Computed values

According to r2SCAN, with HSE06's ε∞, Gd2 Hf1 Mg1 O6 in #11 has a highest phonon frequency at Γ with the non-analytical term correction of 733 cm-1. At the r2SCAN, with HSE06's ε∞ level, Al4 Gd1 Nd3 O12 in #6 shows a highest phonon frequency at Γ with the non-analytical term correction of 768 cm-1.